Computed values

| Compound | Space group | Method | Result |
|---|---|---|---|
| tetragonal TaAgAl2 | P4/mmm, No. 123 | r²SCAN | states at Fermi level with spin-orbit coupling 0.25 per eV per atom |
| Pu3PO3 | R-3 | r²SCAN | site moments (Pu) 4.27 μB; site moments (P) -0.16 μB; site moments (O) -0.05 μB |
| tetragonal Ag2CuSiTe4 | I-4, No. 82 | r2SCAN+rVV10 | elastic constant (C16) -0.3 GPa |
| monoclinic LiUBr6 | C2, No. 5 | r2SCAN+rVV10 shifted to the HSE06 gap | refractive index at long wavelengths 2.02; electronic permittivity 4.08; refractive index at 589 nm 2.13; birefringence at long wavelengths 0.028; birefringence at 589 nm 0.037; onset of direct absorption at 1 per μm 3.05 eV |
| tetragonal La2MgMnC | P4/mmm, No. 123 | r²SCAN | largest spin moment within a sphere 2.92 μB |
| Cs2KYAs2 | Ibam | r2SCAN+rVV10 shifted to the HSE06 gap | refractive index at long wavelengths 2.41; electronic permittivity 5.81; refractive index at 589 nm 2.85; birefringence at long wavelengths 0.154; birefringence at 589 nm 0.318; onset of direct absorption at 1 per μm 1.94 eV |
| Co2RuInN | P4/mmm | r²SCAN | plasma frequency 2.18 eV; rms Fermi velocity 2.45 ×10⁵ m/s; resistivity times mean free path 28.5 ×10⁻¹⁶ Ω m²; lowest plasma frequency 1.98 eV; highest plasma frequency 2.27 eV; resistivity times mean free path along best axis 27.7 ×10⁻¹⁶ Ω m² |
| hexagonal MnFeAs | P-62m, No. 189 | r²SCAN | permittivity at 633 nm (ε1) 1.8; permittivity at 633 nm (ε2) 17 |
| monoclinic La6As5F | C2/m, No. 12 | r2SCAN+rVV10 | reflectance (450 nm) 30 %; reflectance (550 nm) 31 %; reflectance (633 nm) 29 %; reflectance (650 nm) 29 % |
| monoclinic PuO2(OH)2 | C2/m, No. 12 | r2SCAN+rVV10 | formation energy -2.00 eV per atom |
| triclinic MgTiZn3 | P-1, No. 2 | r²SCAN | mean Bader basin volume (Mg) 6.0 Å³; mean Bader basin volume (Ti) 12.9 Å³; mean Bader basin volume (Zn) 20.0 Å³ |
| monoclinic K2HgPdBr6 | P2_1/c, No. 14 | r2SCAN+rVV10 | electrons per atom (filled shells, Br 4p) 5.5; band centre from the valence band top (filled shells, Br 4p) -2.30 eV |